Simulation summary

- substitutional F at the O site in a-InGaZnO with In:Ga:Zn = 2:1:3, on the site of a host O formerly bound to In (2.15 Å), In (2.18 Å), In (2.22 Å) and In (2.28 Å): HSE06 (remark: a learned potential made the glass; not checked against measurements; one site in one model; includes a lasting rearrangement of the glass) transition level below conduction band (+1/-1) -1.22 eV
- low-density amorphous InGaZnO4 (mass density 5.53 g/cm³) containing an O_i defect, site relaxing to a peroxide at q = 0, d(O–In) = 2.29, 2.29 Å on the first O and 2.12, 2.22, 2.31 Å on the second: HSE06 (relaxed in HSE06) (remark: a learned potential made the glass; not checked against measurements, and a related check on crystals missed; one site in one model) transition level below conduction band (0/-1) 1.07 eV, transition level below conduction band (-1/-2) 1.42 eV, transition level above valence band (0/-2) 1.18 eV, transition level above valence band (0/-1) 1.35 eV, transition level above valence band (-1/-2) 1.00 eV
- O interstitial in amorphous In-Zn-O (In:Zn = 2:1), site where it relaxes to a peroxide ion in the 0 charge state, with one O coordinated to In at 2.11 and 2.23 Å and the other to Zn at 1.97 Å and In at 2.20 Å: HSE06 (relaxed in HSE06) (remark: a learned potential made the glass; not checked against measurements, and a related check on crystals missed; one site in one model) transition level below conduction band (0/-1) 0.01 eV, transition level below conduction band (-1/-2) 0.76 eV, transition level above valence band (0/-2) 1.65 eV, transition level above valence band (0/-1) 2.02 eV, transition level above valence band (-1/-2) 1.28 eV
- substitutional F at the O site in a-InGaZnO with In:Ga:Zn = 1:2:1, O site, pre-defect nearest-neighbor distances 1.95 Å (Ga), 1.98 Å (Ga), 2.03 Å (Zn), 2.16 Å (In): DD-PBE0 (remark: a learned potential made the glass; not checked against measurements; one site in one model; the ion has left its site, so it's more like an interstitial near a neutral vacancy; includes a lasting rearrangement of the glass) transition level below conduction band (+1/-1) -0.31 eV
- F-for-O substitution in amorphous Ga-Zn oxide with 1 Ga to every 1 Zn, O site, original bond lengths 1.80 Å (Ga), 1.85 Å (Zn), 1.96 Å (Zn): HSE06 (relaxed in HSE06) (remark: a learned potential made the glass; not checked against measurements; one site in one model; the ion has left its site, so it's more like an interstitial near a neutral vacancy; includes a lasting rearrangement of the glass) transition level below conduction band (+1/-1) -0.05 eV
- substitutional N at the O site in a-InGaZnO with In:Ga:Zn = 1:1:2, per-site values, averaged: HISS (remark: a learned potential made the glass; not checked against measurements, and a related check on crystals missed) transition level below conduction band (+1/-1) 1.47 eV, transition level above valence band (+1/-1) 1.93 eV
- substitutional N at the O site in a-InGaZnO with In:Ga:Zn = 1:1:4, O site originally coordinated by Ga (1.83 Å), Zn (1.98 Å) and In (2.05 Å): HSE06 (remark: a learned potential made the glass; not checked against measurements, and a related check on crystals missed; a single hole may be bound too weakly; one site in one model) transition level below conduction band (+1/0) 0.59 eV, transition level below conduction band (0/-1) 0.45 eV, transition level above valence band (+1/0) 1.67 eV, transition level above valence band (0/-1) 1.82 eV
- substitutional F at the O site in a-InGaZnO with In:Ga:Zn = 5:1:3, site: O, original bond lengths: O–Zn 1.91 and 1.98 Å, O–In 2.16 and 2.23 Å: r²SCAN (remark: a learned potential made the glass; not checked against measurements; one site in one model; in a larger cell the conduction band may take its electrons) transition level below conduction band (+1/-1) -1.66 eV
- oxygen vacancy (V_O) in amorphous indium gallium zinc oxide with In:Ga:Zn = 3:1:1, independent structural model 2 with 168 atoms: HSE06 (relaxed in HSE06) (remark: a learned potential made the glass; not checked against measurements; the RPA puts such levels lower in energy) transition level below conduction band (+2/0, between each charge's most stable site) -0.80 eV
- O interstitial in amorphous In-Zn-O (In:Zn = 5:1), peroxide dumbbell when relaxed at charge 0, O–In 2.11/2.27 Å at one end, O–Zn 2.15 Å and O–In 2.23/2.23 Å at the other: HSE06 (relaxed in HSE06) (remark: a learned potential made the glass; not checked against measurements, and a related check on crystals missed; the RPA puts such levels lower in energy; one site in one model) transition level below conduction band (0/-2) 0.33 eV
- H interstitial in amorphous Ga-Zn-O (Ga:Zn = 1:5), independent structural model 7 with 150 atoms: r²SCAN (remark: a learned potential made the glass; not checked against measurements; the RPA puts such levels lower in energy) transition level below conduction band (+1/-1, between each charge's most stable site, counting only the hydride at -1) -0.86 eV
- interstitial O in amorphous In-Ga-Zn-O with an In:Ga:Zn atomic ratio of 3:2:1, at a site where it rests at charge 0 as a peroxide ion, with O bonded to Ga at 1.91 Å, In at 2.16 Å, and O bonded to Zn at 1.98 Å, Ga at 2.01 Å: DD-PBE0 (remark: a learned potential made the glass; not checked against measurements, and a related check on crystals missed; a single hole may be bound too weakly; one site in one model) transition level below conduction band (0/-1) 0.70 eV, transition level below conduction band (-1/-2) 1.78 eV, transition level above valence band (0/-1) 2.63 eV, transition level above valence band (-1/-2) 1.54 eV